First-principles data

Formula & Symmetry & Case & Method & Ionization potential [eV] \\
\hline
InSiTe₃ & P3̄1m & 2D sheet, N = 2 layers & HSE12s & 5.66 \\
TiSnPtSe₆ & P312 & 2D sheet, thickness 1 layer & r2SCAN+rVV10 & 5.93 \\
CdHg₂ZnS₄ & I4̄2m & (100) surface plane, 8.6 Å thick & HISS+SOC & 7.31 \\
SrPtO₃ & R3̄ & (112̄0) surface plane, 11.1 Å thick & HISS & 6.16 \\
Fr₂RbSb & P6₃/mmc & (0001) surface plane, 18.0 Å thick & DFT-PBEsol & 1.97 \\
Rb₄Au₂O & C2/m & (010) surface plane, 6.5 Å thick & vdW-DF-cx & 2.74 \\
Na₂H₆PtO₆ & P3̄ & 2D sheet, N = 2 layers & vdW-DF-cx & 4.78 \\
Na3Sr2CaSb2Bi & Amm2 & (010) surface, 7.0 Å film & DFT (r2SCAN) & 2.97 \\